Calculated properties

Calculations on Ti₂ZnN [P6₃/mmc] with anisotropic Eliashberg theory in PBEsol yield a superconducting temperature by anisotropic Eliashberg theory of 1.0 K. Calculations on La₅AcIn₂ [P4/mmm] with DFT (PBEsol) yield a density of 7.58 g/cm³ and a states at Fermi level of 1.50 per eV per atom. Calculations on NaAgTe6 [Pm-3m] with r2SCAN+rVV10 yield a density of 6.40 g/cm³, an energy above competing phases of 41 meV/atom, a cohesive energy of 2.63 eV/atom and a states at Fermi level of 0.36 per eV per atom. With r2SCAN+rVV10, we obtain for Ba₃CaP₂Cl₂ [Cm] a volume of 32 Å³/atom. Calculations on LuNiAl₄ [Cmcm] with r2SCAN, from the Fermi surface yield a mean plasma frequency of 4.49 eV. Calculations on Cs₄ZrTe₃Se [Pnma] with r2SCAN+rVV10 yield a computed band gap of 2.6 eV. With DFT (r2SCAN), we obtain for K₂TeS₂ [Cmc2₁] a formation energy of -1.0 eV/atom. Calculations on LiBe₃AlS₅ [P1] with DFT (r2SCAN) yield a density of 2.26 g/cm³ and a cohesive energy of 4.41 eV/atom. Calculations on ScZrZn₂ [Fm3̄m] with DFT (PBEsol) yield a density of 6.20 g/cm³ and a states at Fermi level of 0.99 per eV per atom. With DFT (LDA), we obtain for Ag₂TeO₃ [P2₁/c] (compare: mixture) a computed band gap in LDA of 1.59 eV. With r2SCAN+D4, we obtain for BiCdO₂I [P2₁/m] a density of 7.17 g/cm³. Calculations on KSnBr3 [R-3] with r2SCAN+rVV10 yield a net magnetic moment of 0.0 μB/atom.